Task: estimate the LDA on PBEsol geometries result for oxygen atoms inserted at random interstitial positions in orthorhombic Co2Si (space group Pnma, no. 62) (defect-to-lattice-site ratio 12.0:100, initial spin moments aligned parallel) (remark: any ferromagnetism of this host is weak, and may not be real).
Answer: mean absolute local magnetic moment 0.34 Bohr magnetons and maximum magnitude of the on-site magnetic moment 1.02 Bohr magnetons

Q: What does r2SCAN on PBEsol geometries give for carbon atoms inserted at random interstitial positions in cubic AlCo (space group Pm-3m, no. 221) (defect-to-lattice-site ratio 11.8:100, initial spin moments aligned parallel) (remark: a cell changed shape, which a film might not allow; not fully relaxed; this functional tends to overestimate metals' moments)?
A: The mean absolute local magnetic moment is 0.30 Bohr magnetons and the maximum magnitude of the on-site magnetic moment is 1.23 Bohr magnetons.